First-principles data

HSE06+BSE run on rhombohedral KNbO3 (space group R3m), +1% uniaxial strain along [1-100] (remark: doubtful: the cells may differ in a second way, such as a distortion that only some of them made, so their differences needn't come from the stated change) finished: binding energy of the lowest zero-momentum exciton = 0.582 eV, spectral position of the lowest-energy bright exciton = 3.904 eV
TASK run on Cd5S2Se3 (space group I-4m2) finished: calculated smallest valence-to-conduction band gap at the same k-point = 2.162 eV
PBEsol run on Sr2Sb2O2S3 (space group No. 12), biaxially strained by +1.2% in the (001) plane (remark: without LO-TO splitting) finished: ω_max(Γ) = 618 cm^-1
LDA run on BiAuOTe (space group No. 67), at a pressure of 1.5 GPa finished: DOS within ~0.2 eV of EF = 0.030 states/eV per atom
PBEsol run on ordered Mg0.25Cd0.75S0.5Te0.5 (space group No. 38) finished: transverse wave speed cT in a polycrystalline solid = 1.729 km s⁻¹, Debye temperature (elastic) = 189.3 K
PBEsol run on Pd2Cr (space group No. 69) finished: bulk modulus B0 = 186 GPa
PET-MAD-S 1.6 (machine-learned potential) run on B3Al2P4As (space group No. 160) (remark: without LO-TO splitting) finished: ω_max(Γ) = 768 cm^-1
HSE06 run on Sn3ZnPb2S6 (space group No. 12), using the Pb2CdSn3S6 cell parameters finished: calculated E_gap = 0.94 eV
evGW0@PBEsol run on Ga2InSc3N6 (space group No. 156) finished: calculated smallest valence-to-conduction band gap at the same k-point = 2.158 eV
r²SCAN run on BaGa2O4 (space group I41/a) finished: electron effective mass m* = 0.33 mₑ
rSCAN run on Pt3V (space group No. 221) finished: DOS within ~0.2 eV of EF = 0.976 states/eV per atom, mean magnitude of the group velocity on the Fermi surface = 3.092 10⁵ m/s, DOS spin polarization near EF = 65.79 %, maximum local spin moment = 1.871 μ_B [experimental value: Pt3V (phase not stated): ordered moment = 1 μB (for V, 1.7 K, atomically ordered)]
PBEsol+D3 run on indium monoselenide (InSe) (space group No. 166) (remark: without LO-TO splitting) finished: ω_max(Γ) = 230 cm^-1 [experimental value: InSe (γ (3R), R3m): highest zone-centre phonon = 225 cm⁻¹ (single crystal, A1 nonpolar mode, Raman scattering)]
r²SCAN run on GaBNP (space group Pmc21), -1.2% uniaxial strain along [100] finished: calculated E_gap = 0.70 eV
PBEsol run on HfCu2Sr2Se5 (space group No. 12) finished: enthalpy of formation = -1.26 eV/atom
PET-MAD-S 1.6 (machine-learned potential) run on PtCuW2 (space group No. 123) finished: minimum optical phonon frequency ω_min at the Γ point (imaginary modes negative) = 105.2 cm^-1
r²SCAN run on InAu5 (space group No. 155) finished: density = 16.82 g cm⁻³, nearest-neighbor distance averaged over all atoms = 2.910 angstrom, lattice parameter a = 5.055 angstrom, length of lattice vector c = 14.71 angstrom, average distance from the Au site to its 12 nearest neighbors = 2.947 angstrom